First-principles data

With r²SCAN+rVV10 with HSE06 band edges, we obtain for interstitial titanium in ordered AlSb0.75As0.25 (P-43m) (an ordered alloy) (remark: a lower state may be missing; a further charge may be stable) a highest stable charge of 2 e and a lowest stable charge of 0.00 e. With LAK on r²SCAN geometries, we obtain for a Ga atom (bonded to 4 O at 1.85 to 1.88 Å) in amorphous Ga2O3 (defect-free, quenched sample 6) (remark: such values missed their lab check; a learned potential made the glass) a quadrupole coupling C_Q of ⁷¹Ga of 8.2 MHz. Calculations on Au on Zn's site in wurtzite ZnO (P63mc) (charge +1, Au relaxed off the site, no free-carrier scattering, 1e20 defects/cm³) with r²SCAN + T-matrix and Boltzmann transport (remark: this method missed its lab check on dopants that give free carriers; sensitive to a small gap between the defect's levels) yield a mean phonon-defect scattering rate from the mass change alone (1.5 THz) of 10 ns⁻¹, a mean phonon-defect scattering rate from the mass change alone (2 THz) of 85 ns⁻¹, a mean phonon-defect scattering rate from the mass change alone (3 THz) of 29 ns⁻¹ and a mean phonon-defect scattering rate from the mass change alone (4 THz) of 26 ns⁻¹. Calculations on an In atom (with a share of the trapped electrons; neighbours O at 2.12, 2.15, 2.17 and 2.33 Å; nearest metal In at 2.86 Å; 2.04 Å from the defect) at an O vacancy (charge 0; the missing O was bonded to 3 In and 1 Zn; nearest metals In at 1.8 Å, In at 2.0 Å, Zn at 2.5 Å, In at 2.7 Å and In at 3.5 Å) in a-InZnO (In:Zn = 1:3) with LAK on r²SCAN geometries (remark: such values missed their lab check, which had only other elements; a learned potential made the glass; it may ionize in a larger cell) yield a quadrupole coupling C_Q of ¹¹⁵In of -253 MHz and a field-gradient asymmetry η of 0.73. Calculations on gaseous NbF5(NCMe)⁺ (doublet, rearranged, cation of: (acetonitrile)pentafluoroniobium) with ωB97X-D3(BJ) yield a zero-point energy of 1.606 eV. Calculations on interstitial H next to interstitial H in θ-Al2O3 (C2/m) (charge -1, spin 1/2, about C1 symmetry, nucleus: Al with 4 O at 1.76 to 1.83 Å and 1 H at 2.00 Å, 2.0 Å from the atom with the most spin) with PBEsol on HSE06 geometries (remark: this charge is never the stable one) yield a quadrupole coupling eQVzz/h of ²⁷Al of 5.66 MHz and a net spin on the atom (in its Voronoi cell) of 0.035 electrons. With optB88-vdW//rev-vdW-DF2, we obtain for the reaction SiH(CH3)3* → Si(CH3)3* + H* on Ru(0001) precovered with 9.8 O per nm² (1.02 nm² cell) (remark: the same calculation in rev-vdW-DF2 missed its lab check on clean surfaces' barriers) an activation barrier from the adsorbed reactant of 0.37 eV. Calculations on Mg_Ga near the a-Al2O3/a-InGa3Zn2O8 interface (0.3 Å into the amorphous InGa3Zn2O8 from interface 1, at a site bonded to 4 O) with DFT-HSE06 (remark: one site in one model) yield a net spin moment (charge state -1) of 0.00 μB, a length of the Mg atom's shortest bond, to O (charge state -1) of 2.003 Å and an intrinsic atomic orbital (IAO) charge of the Mg atom (charge state -1) of 1.66 e. With r²SCAN+rVV10//rev-vdW-DF2, we obtain for AlH(CH3) adsorbed on (110)-oriented, Al/Rh-terminated RhAl after predeposition of 15.8 Al atoms per nm² (1.01 nm² cell) (remark: the same calculation in rev-vdW-DF2 missed its lab check on clean surfaces; the surface itself rearranges; an adsorbed state may be short-lived; a bond is so stretched that an adsorbate may be little more than its pieces; the clean surface was searched harder than the layer) a change in adsorption energy from the clean surface (positive if weaker) of 1.80 eV. With DFT-PBEsol, we obtain for the band of the bend of OH bonded to two Hf (the lower in wavenumber of 2 such; 2 modes per cell) at the reacting site before the step O-H* + SiCl4 → O-SiCl3* + HCl on HfO2(-111) (monoclinic, hydroxylated, terminal OH 2.3/nm², bridging OH 2.3/nm²) (1.3 nm² cell) (remark: not checked against measurements; rough, from few k-points) an infrared intensity (per cell, summed over both in-plane directions) of 270 km/mol. With optB88-vdW on rev-vdW-DF2 geometries, we obtain for an ordered monolayer of the thiol C11H24OS (R-SH → RS* + ½ H2, R = 11-hydroxyundecyl) on bare Ta(110) (5.21 molecules per nm², 2 per cell) (remark: not checked against measurements) a reaction energy per molecule (from the uncoated surface and the gas, negative if favourable) of -3.91 eV. Calculations on an O atom (bonded to 2 Ga and 1 Zn; 3.72 Å from the defect) at an O vacancy holding two H (charge 0; as two H on metals; the missing O was bonded to 2 Ga and 1 Zn; nearest metals Ga at 1.7 Å, Ga at 1.9 Å, Zn at 2.0 Å, Zn at 3.0 Å and Ga at 3.1 Å) in a-GaZnO (Ga:Zn = 2:1) with DFT-r2SCAN (remark: not checked against measurements; a learned potential made the glass; with the core hole its sign may differ) yield an initial-state O 1s binding-energy shift (relative to its element's mean in the defect-free film) of 0.10 eV and an initial-state O 1s binding-energy shift (relative to the same atom without the defect) of -0.01 eV.